Simulation summary

Q: What does OFR2 give for C$_2$Sn$_5$Pb (No. 25) (remark: doubtful: it includes the strain energy of another functional's geometry)?
A: The E$_{mix}$ (ref. CPb$_3$ and CSn$_3$, both Pmmn) is 26.16 meV atom⁻¹.